formula, symmetry, theory, volume [Å³/atom]
Ni5AgZn6, Cmmm, DFT (r2SCAN), 12.2
Co4NiPt5, P4/mmm, DFT (r2SCAN), 13.3
Nb14VW, P4/mmm, DFT (r2SCAN), 17.7
NiSbO2, R-3m, r2SCAN+U, 13.0
BaSrYNbO6, P222, DFT (r2SCAN), 14.7
SrAcCrO4, I4mm, r2SCAN+U, 13.9
Ba4AuGa, C2/c, DFT (r2SCAN), 43.6
SrMg3Cu8, R3m, DFT (r2SCAN), 15.3